| Crystal | Space group | Functional | Remark | Energy of mixing ΔE_mix (reference states: Li3Ga2AlO6 and Li3Ga2AlS6, both in space group C2/m) [meV atom⁻¹] |
|---|---|---|---|---|
| AlGa2Li3O3S3 | No. 1 | WC | doubtful: the cell and its end members may not have kept one structure | 99.67 |
| AlGa2Li3OS5 | No. 8 | PBE+D3(BJ) | doubtful: it includes the strain energy of another functional's geometry | 76.55 |